First-principles data

According to r2SCAN on HSE06 geometries, a nearest-neighbor Sr_Hf–Zr_Hf pair in monoclinic hafnium dioxide [P2₁/c] (charge -1, spin 1/2, about C1 symmetry, nucleus: Sr with 7 O at 2.28 to 2.48 Å, part of the defect, 2.37 Å from the atom with the most spin) has a ⁸⁷Sr QCC (eQV_zz/h) of 77.9 MHz and a Voronoi spin population of the atom of 0.018 electrons.